Simulation summary

The initial uptake of MoO2Br2 after the inhibitor (dimethylamino)trimethylsilane (100 Pa; a full layer wherever it stays) on clean Mo(110) vs. a-Si3N4 bearing 4.3 NH2/nm² and 4.3 NH/nm² (at 10 Pa precursor) was studied in transition-state theory on rev-vdW-DF2//r²SCAN+rVV10 (no better than guessing on published processes) (remark: this method missed its lab check on sticking probabilities; first steps on ideal surfaces, not a film's selectivity; one patch of a glass that a learned potential made; the slab has a lower form; this approach missed its lab check on selectivity; uptake on Mo(110) may be too high), where its log10 uptake rate on Mo(110) minus log10 uptake rate on Si3N4 at 250 °C equals 0.0, its log10 uptake rate on Mo(110) minus log10 uptake rate on Si3N4 at 400 °C equals 0.1 and its log10 uptake rate on Mo(110) minus log10 uptake rate on Si3N4 at 550 °C equals 0.3.